Formula, Space group, Case, Functional, Remark, Result, experimental value
beta-CoGa, -, [001] axis strained uniaxially by +2.4%, PBEsol+DMFT, -, largest lasting moment of a d shell in the paramagnet 0.222 μB; largest instantaneous moment of a d shell 1.373 μB; mass enhancement of the quasiparticles 1.532, -
α-Zn3P2, P42/nmc, -3% biaxial strain in the (001) plane, HSE06, -, computed band gap 1.0 eV, "unstrained Zn3P2 (tetragonal, P42/nmc): band gap = 1.5 eV (direct)"
BiLa2Te2Y, "Imm2, No. 44", "[001] axis strained by +2.4%, remaining dimensions unchanged", PBEsol, -, "density of states within about 0.2 eV of the Fermi level 0.571 states/eV per atom; energy relative to the unstrained cell 5.473 meV/atom; uniaxial stress, positive in tension 2.208 GPa", -
AuOSY, "Cmme, No. 67", (001) in-plane biaxial strain of -1%, GW (G0W0@r2SCAN), -, computed band gap 0.8 eV, -
IPSrZr, "R3m, No. 160", -, MACE-MPA-0 (machine-learned potential), -, volume 27 Å³/atom, -
MnRhCoSi, F-43m, -1% biaxial strain in the (001) plane, HSE06, -, computed band gap 0.0 eV, -
AlCu3Mn2, "P4mm, No. 99", -, PET-OMat-S (machine-learned potential), without LO-TO splitting, highest zone-center phonon 294 cm-1, -
Br4CN2S3, "Pna21, No. 33", -, r2SCAN+D3(BJ), without LO-TO splitting, highest zone-center phonon 1341 cm-1, -
bcc Pd, -, -, GFN1-xTB (tight binding), -, energy relative to the P63/mmc structure 6.10 meV/atom, -
As2CoZr2, "P63/mmc, No. 194", -, r2SCAN, -, bulk modulus 143 GPa, -
Cr3V2, "I4/mmm, No. 139", (001) in-plane biaxial strain of -3%, r2SCAN-L, -, computed band gap 0.0 eV, -
Mg2Sc2Ti, "I4/mmm, No. 139", [001]–[110] shear strain: +2.25%, MVS, -, density of states within about 0.2 eV of the Fermi level 0.600 states/eV per atom, -
YbAsO4, I41/amd, -3% uniaxial strain along [001], MS0, 4f levels left out, hole mass (harmonic mean over directions) 2.717 m_e, -
Ni3Al, I4/mmm, -, r2SCAN, -, longitudinal speed of sound in a polycrystal 6.238 km/s; transverse speed of sound in a polycrystal 3.073 km/s; elastic Debye temperature 461.9 K, Ni3Al (Pm-3m): Debye temperature = 360 K (X-ray diffraction)
Ca2O3Zn, "Immm, No. 71", -, r2SCAN, -, elastic Debye temperature 433.1 K, -
C12H30I4N2, "C2/m, No. 12", under 6 GPa, HLE17, doubtful, hole mass (harmonic mean over directions) 2.546 m_e, -